DFT results

At the transition-state theory on r²SCAN+rVV10 level, the reaction [C2H3O2]* + Hf(NMe2)4 → NMe2* + [C2H3O2]Hf(NMe2)3 (Hf(NMe2)4 = tetrakis(dimethylamido)hafnium) at a full inhibitor layer of acetic acid (bound by AcOH + OH* → C2H3O2* + H2O; 0.7 per nm²) on methylated amorphous SiO$_{2}$ with 2.8 Si-CH$_{3}$/nm² and 1.4 OH/nm² (model of SiOCH) (cell footprint 1.45 nm², gas pressure set to 10 Pa) (remark: not checked against measurements; a higher saddle may lie on the way; an unconfirmed saddle; one patch of a glass that a learned potential made; the by-product is still bonded; the slab may have a lower form; with estimated vibrations) shows a log10 of the site-normalized net reaction rate in s⁻¹ at 150 °C, with competing channels neglected of -9.5, a log10 of the site-normalized net reaction rate in s⁻¹ at 250 °C, with competing channels neglected of -8.7 and a log10 of the site-normalized net reaction rate in s⁻¹ at 350 °C, with competing channels neglected of -8.1.
At the transition-state theory on HSE06-D3(BJ)//r²SCAN+rVV10 level, the reaction [C2H3O2]* + Hf(OiPr)4 → OiPr* + [C2H3O2]Hf(OiPr)3 (Hf(OiPr)4 = tetraisopropoxohafnium) at a full inhibitor layer of acetic acid (bound by AcOH + NH2* → C2H3O2* + NH3; 4.3 per nm²) on amorphous Si$_{3}$N$_{4}$ film surface with NH$_{2}$ and NH site densities of 4.3 and 4.3 nm⁻², respectively (cell footprint 1.16 nm², gas pressure set to 10 Pa) (remark: not checked against measurements; crowded by its periodic images; its edge-sharing tetrahedra may be unusually reactive; one patch of a glass that a learned potential made; the slab has a lower form; with estimated vibrations) shows a log10 of the site-normalized net reaction rate in s⁻¹ at 150 °C, with competing channels neglected of -26.1, a log10 of the site-normalized net reaction rate in s⁻¹ at 250 °C, with competing channels neglected of -22.4 and a log10 of the site-normalized net reaction rate in s⁻¹ at 350 °C, with competing channels neglected of -19.9.
According to transition-state theory on optB88-vdW//r²SCAN+rVV10, the reaction [C4H9S]* + MoO2Cl2 → Cl* + [C4H9S]MoO2Cl* at a full inhibitor layer of butanethiol (bound by BuSH → C4H9S* + ½ H2; 5.7 per nm²), less one molecule per cell, on bare Ru(0001) (1.57 nm² cell, gas at 10 Pa) (remark: not checked against measurements; from a constrained structure, not a true saddle; the adsorbed precursor is ionized, so this holds only at about one per cell; the separated products may be too high; the top may be a constrained point on the way into the layer; with estimated vibrations) has a log10 of the site-normalized net reaction rate in s⁻¹ at 250 °C, with competing channels neglected of -1.1, a log10 of the site-normalized net reaction rate in s⁻¹ at 400 °C, with competing channels neglected of -1.0 and a log10 of the site-normalized net reaction rate in s⁻¹ at 550 °C, with competing channels neglected of -0.9.
According to transition-state theory on ωB97M-V//r²SCAN+rVV10, the reaction MeSH → SMe* + H* (by S-H scission; MeSH = methanethiol) on amorphous Al$_{2}$O$_{3}$ with 7.2 OH/nm² (cell footprint 1.11 nm², gas pressure set to 10 Pa) (remark: r2SCAN+rVV10 missed its lab check on sticking probabilities; one patch of a glass that a learned potential made; the product can fall back, so it assumes a further step that takes 1 s; the slab has a lower form; with estimated vibrations) has a log10 of the site-normalized net reaction rate in s⁻¹ at 150 °C, with competing channels neglected of -8.7, a log10 of the site-normalized net reaction rate in s⁻¹ at 250 °C, with competing channels neglected of -9.4, a log10 of the site-normalized net reaction rate in s⁻¹ at 350 °C, with competing channels neglected of -9.9 and a log10 of the site-normalized net reaction rate in s⁻¹ at 450 °C, with competing channels neglected of -10.2.
At the transition-state theory on rev-vdW-DF2//r²SCAN+rVV10 level, the reaction HfI4 → HfI3* + I* at a full inhibitor layer of 3-hexyne (bound by hexyne → C6H9* + ½ H2; 3.4 per nm²), less one molecule per cell, on clean W(110) (cell footprint 1.48 nm², gas pressure set to 10 Pa) (remark: not checked against measurements; an unconfirmed saddle; with estimated vibrations) shows a log10 of the site-normalized net reaction rate in s⁻¹ at 150 °C, with competing channels neglected of 4.0, a log10 of the site-normalized net reaction rate in s⁻¹ at 250 °C, with competing channels neglected of 3.9 and a log10 of the site-normalized net reaction rate in s⁻¹ at 350 °C, with competing channels neglected of 2.4.
At the transition-state theory on optB88-vdW//r²SCAN+rVV10 level, the reaction HfCl4 → HfCl3* + Cl* at a full inhibitor layer of aniline (bound by aniline + OH* → C6H6N* + H2O; 4.2 per nm²) on amorphous HfO$_{2}$ with 6.7 OH/nm² (cell footprint 1.19 nm², gas pressure set to 10 Pa) (remark: not checked against measurements; an unconfirmed saddle; one patch of a glass that a learned potential made; other bonds change too; the product can fall back, so it assumes a further step that takes 1 s; with estimated vibrations) shows a log10 of the site-normalized net reaction rate in s⁻¹ at 150 °C, with competing channels neglected of -25.2, a log10 of the site-normalized net reaction rate in s⁻¹ at 250 °C, with competing channels neglected of -23.0 and a log10 of the site-normalized net reaction rate in s⁻¹ at 350 °C, with competing channels neglected of -21.5.